First-principles data

Formula & Symmetry & Theory & Result \\
\hline
Ir4Ge5 & P2_1/m & r²SCAN & elastic modulus c11 259 GPa; elastic modulus c12 139 GPa; elastic modulus c13 122 GPa; elastic modulus c22 278 GPa; elastic modulus c23 128 GPa; elastic modulus c33 344 GPa \\
C10H4Ba2O9 & C2/c & r²SCAN+rVV10 shifted to the HSE06 gap & n_∞ 1.82; electronic part of the relative permittivity (ε_el) 3.32; 589 nm refractive index 1.87; optical birefringence (λ → ∞) 0.220; birefringence at 589 nm 0.252; Abbe value 22 \\
TaIrSe4 & Pmn2_1 & r²SCAN+rVV10 & K/μ 1.95; longitudinal sound velocity 2.95 km s⁻¹; transverse speed of sound 1.63 km s⁻¹; mean sound velocity v_m 1.82 km s⁻¹; Debye temperature θ_D 193 K; minimum lattice thermal conductivity 0.44 W m⁻¹ K⁻¹ \\
Ba2Ag2SbP & P-6m2 & r²SCAN+rVV10 & energy above the hull (EAH) 33 meV/atom; cohesive energy 3.73 eV atom⁻¹; calculated density 6.24 g cm⁻³; ΔE_f with SOC -0.876 eV atom⁻¹ \\
Pt2ZnAl & P4/mmm & r²SCAN & Im ε_inter at ħω = 0.5 eV 11; Im ε_inter at ħω = 0.75 eV 11; Im ε_inter at ħω = 1 eV 12; Im ε_inter at ħω = 1.25 eV 11; Im ε_inter at ħω = 1.5 eV 10; Im ε_inter at ħω = 2 eV 8.4 \\
Rh5Pd2Pt5 & C2/m & r²SCAN & absolute value of the spin moment μ_S at the Rh site (SOC included) 0.74 μ_B; absolute value of the spin moment μ_S at the Pd site (SOC included) 0.35 μ_B; total m_s (with SOC) 5.62 μB per formula unit \\
Fr2Al2Sb2O7 & P-3m1 & r²SCAN & Al–O nearest-neighbor distance 1.71 Å; Sb–O nearest-neighbor distance 1.96 Å; Fr–O nearest-neighbor distance 3.16 Å \\
Hf2NiRuSb2 & I-42d & r²SCAN & Ni–Sb nearest-neighbor distance 2.66 Å; Hf–Ni nearest-neighbor distance 2.67 Å; Hf–Ru nearest-neighbor distance 2.68 Å \\
TaNbMoMn & F-43m & r²SCAN & ΔE_f -0.06 eV atom⁻¹ \\
TaMn4Pt15 & P4/mmm & r²SCAN & cell volume per atom 15.1 Å³/atom \\
LiYb2IrO6 & P2_1/c & r²SCAN & calculated E_g^dir 0.17 eV; calculated band gap including spin-orbit coupling 0.15 eV \\
TlCaSeCl & R3m & r²SCAN+rVV10 & ΔE_f -1.78 eV atom⁻¹ \\